Cr2 O9 W2 [R-3c] / r2SCAN+U / maximum magnetic moment on an individual atom: 2.36 Bohr magnetons / μ_0M: 0.00 T / ferromagnetic stabilization energy relative to the lowest competing magnetic order: -74 meV per magnetic atom
Ba1 N4 Ta1 Ti1 Zr1 [R3m] / r2SCAN meta-GGA / ρ_calc: 8.41 g/cm3 / cohesive energy of the solid: 6.38 eV/atom / D(E_F): 0.331 per eV per atom
Ba2 Hf2 O12 Si3 [P213] / r2SCAN meta-GGA / average volume per atom: 14.3 Å³/atom
Cu5 Hf8 Pb2 [P4/mmm] / r2SCAN meta-GGA / bulk modulus B_0: 94 GPa
(210) Cs1 H1 Pb26 Se26 surface [Fm-3m] / r2SCAN meta-GGA / surface energy: 0.26 J m-2
Ba3 Ga1 N3 [P63/m] / a fit to the RPA's screening (on r2SCAN's bands) / range-separation parameter μ: 1.23 Å⁻¹
Ge1 S4 Sc1 Tl1 [P21] / r2SCAN meta-GGA / E_form: -1.05 eV/atom
double perovskite LiSr2OsO6 / r2SCAN meta-GGA (remark: the magnetic order is undecided) / net magnetization: 0.10 μB per atom